First-principles data

We ran r²SCAN+rVV10 on the Clᵢ defect in hexagonal MoTe₂ and found that its distance from the Cl atom to its nearest neighbour, Te (charge +1) is 2.32 Å and its distance from the Cl atom to its nearest neighbour, Te (charge -1) is 2.90 Å. When interstitial Cl in rhombohedral Sb2Te3 (R-3m) is calculated with DD-RSH-CAM (remark: this charge state isn't settled), the distance from the Cl atom to its nearest neighbour, Te (charge -1) is 3.08 Å.